We ran HSE06 on LaBi5O9 [Cm] and found that its calculated least direct gap is 2.28 eV, its calculated band gap with spin-orbit coupling is 2.22 eV and its calculated least direct gap with spin-orbit coupling is 2.22 eV. We ran r²SCAN on Ba2 La1 Np1 O6 [P2_1/c] and found that its distance to the next valence band of its spin is 0.00 eV.